{"formula": "alpha-Al₂O₃", "case": "Ga_Al-La_Al pair, charge -1, spin 1/2, about C1 symmetry, nucleus: Al with 6 O at 1.84 to 1.98 Å, 3.67 Å from the atom with the most spin", "xc": "HSE06", "remark": "this charge is never the stable one; the isotropic part lacks core polarization", "isotropic ²⁷Al hyperfine coupling a [MHz]": 7.39, "axial ²⁷Al hyperfine coupling b (A∥ = a + 2b) [MHz]": 0.36}
{"formula": "wurtzite AlN", "sg": "P63mc", "case": "Os on Al's site, charge 0, spin 1/2, about Cs symmetry, nucleus: Al with 4 N at 1.88 to 1.91 Å, 3.25 Å from the atom with the most spin", "xc": "DD-PBE0 on HSE06 geometries", "remark": "the isotropic part lacks core polarization", "isotropic ²⁷Al hyperfine coupling a [MHz]": 11.3, "axial ²⁷Al hyperfine coupling b (A∥ = a + 2b) [MHz]": 0.72}